DFT (PBEsol) gives a neutral Ti vacancy in TiMnGaC [P-6m2] (32-atom cell) an average DOS within approximately ±0.4 eV of the Fermi level of 0.595 states/eV per atom, a degree of spin polarisation around E$_F$ of -15.44 %, a M$_{tot}$ per cell of 8.818 Bohr magnetons and a largest local magnetic moment (spin contribution) of 1.549 Bohr magnetons. DFT (PBEsol) gives a substitutional scandium impurity at the tantalum site (Sc$_{\mathrm{Ta}}$) (12-fold site) in Ta$_3$B$_2$ [P4/mbm, tetragonal] (1 in 18) an average DOS within approximately ±0.4 eV of the Fermi level of 0.349 states/eV per atom. DFT (r2SCAN) predicts that a neutral V-on-Pt antisite (site 1 of 4) in VFe2Pt9 [P4/mmm] (48-atom cell) has an average DOS within approximately ±0.4 eV of the Fermi level of 0.768 states/eV per atom, a degree of spin polarisation around E$_F$ of -6.99 % and a largest local magnetic moment (spin contribution) of 3.624 Bohr magnetons. DFT (r2SCAN) gives Nb$_4$TaIr$_{11}$ [Ama2, orthorhombic] (far pair) an average DOS within approximately ±0.4 eV of the Fermi level of 0.469 states/eV per atom and a binding energy E$_b$ of the defect pair (negative for attraction) of 0.044 eV. r2SCAN+SOC predicts that Mg$_3$Y$_3$ZnSi$_2$ [P$\bar{6}$2m, hexagonal] has an average DOS within approximately ±0.4 eV of the Fermi level of 0.421 states/eV per atom. MS0 predicts that Y$_4$InS$_3$ [I4/mmm, tetragonal] has an average DOS within approximately ±0.4 eV of the Fermi level of 0.264 states/eV per atom. DFT (r2SCAN) gives a substitutional tin impurity at the chromium site (Sn$_{\mathrm{Cr}}$) (site 1 of 2) in TiCrN$_2$ [P$\bar{3}$m1, trigonal] (1 in 12) (remark: not the ground state) an average DOS within approximately ±0.4 eV of the Fermi level of 0.278 states/eV per atom, a degree of spin polarisation around E$_F$ of -7.98 %, a M$_{tot}$ per cell of 28.95 Bohr magnetons and a largest local magnetic moment (spin contribution) of 2.634 Bohr magnetons. DFT (PBEsol) predicts that Fe substituting for Co in CoNi2Ga3 [P4/mmm] (1 in 4) has an average DOS within approximately ±0.4 eV of the Fermi level of 0.522 states/eV per atom. HSEsol gives a neutral yttrium vacancy (V$_{\mathrm{Y}}$) (12-fold site) in Y$_6$RuGa$_2$ [P31m, trigonal] (27-atom cell) (remark: doubtful: the average over energy may be far from the value at the Fermi level itself, and can even change the other way) an average DOS within approximately ±0.4 eV of the Fermi level of 0.746 states/eV per atom. DFT (PBEsol) predicts that a neutral iron vacancy (V$_{\mathrm{Fe}}$) (next to 4 Al, 2 Fe and 2 Ga) in Fe$_5$GaAl$_2$ [I4/mmm, tetragonal] (32-atom cell) has an average DOS within approximately ±0.4 eV of the Fermi level of 1.019 states/eV per atom, a degree of spin polarisation around E$_F$ of -34.45 %, a M$_{tot}$ per cell of 21.4 Bohr magnetons and a largest local magnetic moment (spin contribution) of 2.322 Bohr magnetons. r2SCAN+rVV10 gives a substitutional bromine impurity at the tellurium site (Br$_{\mathrm{Te}}$) (site 1 of 4) in Sn$_5$Te$_7$ [P$\bar{3}$m1, trigonal] (1 in 21) an average DOS within approximately ±0.4 eV of the Fermi level of 0.485 states/eV per atom. BEEF-vdW predicts that the neutral nitrogen interstitial (N$_{\mathrm{i}}$) in BaAgZn$_2$ [R$\bar{3}$m, rhombohedral] (32-atom cell) has an average DOS within approximately ±0.4 eV of the Fermi level of 0.576 states/eV per atom. hybrid DFT (HSE06) predicts that neutral antisite yttrium on the strontium sublattice (Y$_{\mathrm{Sr}}$) in SrY$_3$In$_4$ [P4/mmm, tetragonal] (32-atom cell) has an average DOS within approximately ±0.4 eV of the Fermi level of 0.473 states/eV per atom. r2SCAN+rVV10+SOC gives a substitutional magnesium impurity at the copper site (Mg$_{\mathrm{Cu}}$) in Pt$_7$Cu [Fm$\bar{3}$m, cubic] (1 in 4) an average DOS within approximately ±0.4 eV of the Fermi level of 1.021 states/eV per atom. hybrid DFT (HSE06) gives a substitutional chromium impurity at the molybdenum site (Cr$_{\mathrm{Mo}}$) (site 2 of 2) in TiMoC [R3m, rhombohedral] (1 in 8) an average DOS within approximately ±0.4 eV of the Fermi level of 0.486 states/eV per atom. DFT (r2SCAN) gives TaNbCo$_5$Ni [P4/mmm, tetragonal] an average DOS within approximately ±0.4 eV of the Fermi level of 0.777 states/eV per atom.